When Ba2FeO3F in P4/nmm is calculated with r2SCAN+U, the largest sphere-integrated spin magnetic moment is 3.78 μ_B.